When an isolated system of one neutral barium atom and one neutral tungsten atom (lowest-energy state found, with respect to the isolated atoms) is calculated with scalar-relativistic CCSD(T) (remark: not checked against measurements; lacks spin-orbit coupling, which matters here), the interaction energy ΔE_int at 1.2 Å is 136.2 eV, the interaction energy ΔE_int at 1.3 Å is 89.41 eV, the interaction energy ΔE_int at 1.4 Å is 58.84 eV, the interaction energy ΔE_int at 1.5 Å is 38.28 eV, the interaction energy ΔE_int at 1.6 Å is 24.39 eV and the interaction energy ΔE_int at 1.8 Å is 9.156 eV.
When K2SrIn7 (Cmcm) (r2SCAN-relaxed structure, a < b < c) is calculated with PBEsol, the a-axis ρ₀λ figure of merit in the constant-mean-free-path approximation is 30.6 ×10⁻¹⁶ Ω m², the product of bulk resistivity and electron mean free path for current along b, with constant mean free path is 43.3 ×10⁻¹⁶ Ω m², the product of bulk resistivity and electron mean free path for current along c, with constant mean free path is 47.5 ×10⁻¹⁶ Ω m² and the resistivity scaling figure of merit ρλ (constant-λ approximation, from orientation-averaged σ) is 39.0 ×10⁻¹⁶ Ω m².
We ran r²SCAN+rVV10 on rev-vdW-DF2 geometries on an ordered monolayer of the alkyne C10H18 (R-C≡CH → RCC* + ½ H2, R = octyl) on adsorbate-free Mo(110) surface (remark: not checked against measurements; a small difference, which magnifies errors) and found that its reaction energy ΔEr per molecule inserted into the monolayer (from 3.58 to 4.09 molecules/nm², negative if downhill) is -3.4 eV and its reaction energy ΔEr per molecule inserted into the monolayer (from 4.09 to 4.77 molecules/nm², negative if downhill) is -4.2 eV.
When Mg/Zr co-substituted wurtzite AlN with cation-site fractions of 8.33% Mg and 8.33% Zr (zero pressure, one Al40Mg4Zr4N48 SQS) is calculated with r²SCAN+rVV10 (remark: not checked against measurements), the cell parameter a is 3.174 Å and the c lattice parameter is 5.004 Å.
When the reaction B2H6(g) → BH3* + BH3(g) (dissociative adsorption; one BH3 stays on the Ga atom) at the two atoms of one dimer (bare Si and bare Ga) on otherwise hydrogen-terminated Si(001) 2x1 surface (surface cell area 2.36 nm²) is calculated with HSE06-D3(BJ)//r²SCAN+rVV10 with a ωB97M-V cluster correction (remark: r2SCAN+rVV10 missed its lab check on barriers; the products lie above the transition state; the saddle covers only part of the step), the barrier height referenced to the adsorbed state is 0.54 eV, the apparent activation energy (TS relative to the separated reactants) is 0.16 eV and the overall reaction barrier, maximum energy rise from any state to a subsequent state, including product desorption is 0.75 eV.
We ran transition-state theory on r²SCAN+rVV10 on the reaction [C5H14NSi]* + Hf(OiPr)4 → OiPr* + [C5H14NSi]Hf(OiPr)3* (Hf(OiPr)4 = tetraisopropoxohafnium) at a full inhibitor layer of (dimethylamino)trimethylsilane (bound by SiMe3(NMe2) → SiC5H14N* + ½ H2; 2.0 per nm²) on W(110) (clean surface) (at a gas pressure of 10 Pa, in a 1.48 nm² simulation cell) (remark: not checked against measurements; the product can fall back, so it assumes a further step that takes 1 s; with estimated vibrations) and found that its log10 of the site-normalised net rate (s⁻¹) at 150 °C, parallel reactions not considered is -23.6, its log10 of the site-normalised net rate (s⁻¹) at 250 °C, parallel reactions not considered is -21.1 and its log10 of the site-normalised net rate (s⁻¹) at 350 °C, parallel reactions not considered is -20.7.
When nitrogen substituting for oxygen in amorphous indium gallium zinc oxide (In:Ga:Zn = 5:1:6) (on the oxygen site formerly bound to zinc at 2.02 and 2.24 Å and to indium at 2.14 and 2.36 Å) is calculated with DD-PBE0 (remark: a learned potential made the glass; not checked against measurements, and a related check on crystals missed; a single hole may be bound too weakly; one site in one model), the charge-state transition level (1+/0) under the CBM is 0.31 eV, the charge-state transition level (0/1-) under the CBM is 0.83 eV, the charge-state transition level (1+/0) referenced to the VBM is 2.66 eV and the charge-state transition level (0/1-) referenced to the VBM is 2.13 eV.
When the gas-phase dissociative electron attachment e⁻ + PdCp(NH2) → Pd(NH2)⁻ + Cp is calculated with PBE0-D3(BJ)//ωB97X-D3(BJ) (remark: not checked against measurements), the thermochemical reaction threshold ΔE(0 K) is 1.13 eV.
When an O atom (bonded to 2 In and 1 Ga at 1.84 to 2.21 Å) in non-crystalline In–Ga–Zn oxide with [In]:[Ga]:[Zn] = 3:1:2 (quenched sample no. 2, free of defects) is calculated with HSE06 on r²SCAN geometries (remark: such values missed their lab check; a learned potential made the glass; the sign means little, as η is near 1), the C_Q (e²qQ/h) of ¹⁷O is -3.68 MHz.
When B_Si in WSi2(112) (tetragonal phase, Si termination, depth 0.5 Å) is calculated with r²SCAN+rVV10 on rescaled rev-vdW-DF2 geometries (remark: the same calculation in rev-vdW-DF2 missed its lab check on pure metals), the substitutional impurity formation energy (μ_B set by gaseous BH3 minus 3/2 H2, μ_Si by bulk solid Si) is -0.27 eV and the E_seg (vs. equivalent site 4.4 Å deep, negative when this site is preferred) is -0.99 eV.
When the C54 TiSi2(001)/N/C54 TiSi2(001) stack with an interfacial N coverage of 6.8 atoms/nm² (close-packed rows parallel across the stack, lowermost layer listed first, axes a, b, c in order of increasing length) is calculated with r2SCAN (remark: an idealized interface), the areal Bader charge density of the N is -14.9 e/nm².
When V_N near the interfaces of Si3N4 on polar-terminated GaN (1.4 Å into the GaN from interface 1, the Ga face, (0001), of GaN against Si3N4, total charge +1, reaction: the N vacancy + H2 → 2 H on its cations) is calculated with r²SCAN + harmonic transition-state theory (remark: one path at one site in one model; only H's modes are counted, with one too many at the saddle; no tunnelling; not checked against measurements), the KIE (kH/kD) of the reverse reaction at 125 °C is 0.6 and the KIE (kH/kD) of the reverse reaction at 400 °C is 0.7.
When gaseous ZrF4(OH2) (name: aquatetrafluorozirconium) is calculated with ωB97X-D3(BJ), the widest angle at zirconium between Zr–F and Zr–O bonds is 172 degrees.
We ran optB88-vdW//rev-vdW-DF2 on Hacac adsorbed on Sc/Si-terminated ScSi(010) (axes c < a < b) (Hacac: acetylacetone (enol)) (remark: the same calculation in rev-vdW-DF2 missed its lab check on binding energies; the program warned about an electronic state) and found that its free energy of adsorption with harmonic vibrational contributions at 200 °C and 10 Pa is -1.52 eV, its free energy of adsorption with harmonic vibrational contributions at 300 °C and 10 Pa is -1.22 eV and its free energy of adsorption with harmonic vibrational contributions at 400 °C and 10 Pa is -0.92 eV.
We ran scalar-relativistic r²SCAN on an isolated system of one neutral sodium atom and one neutral argon atom (lowest electronic state found, unrestricted calculation) and found that its ⟨S²⟩ value at R = 1.5 Å is 0.75, its ⟨S²⟩ value at R = 1.6 Å is 0.75, its ⟨S²⟩ value at R = 1.8 Å is 0.75, its ⟨S²⟩ value at R = 2 Å is 0.75, its ⟨S²⟩ value at R = 2.2 Å is 0.75 and its ⟨S²⟩ value at R = 2.4 Å is 0.75.
We ran ωB97M-V/C-PCM//B3LYP-D4 on the aqueous cleavage of the Si-O bond of Si(OSi(OH)3)F2-OSi(OH)3 (a cluster model of SiO2) by water (3 additional explicit water molecules, pure water, associative mechanism) (remark: this method missed its lab check; in ωB97M-V/SMD it lies below a neighboring minimum, so is no barrier from that side) and found that its ΔG‡(TS2, H transfer) measured from the separated reactants at 25 °C is 31.5 kJ/mol.